| compound | symmetry | system | theory | calculated electronic band gap [eV] |
|---|---|---|---|---|
| C10H8N2 | P2_1/c, No. 14 | uniaxial [001] strain of +1% | HSE06+D3 | 4.2 |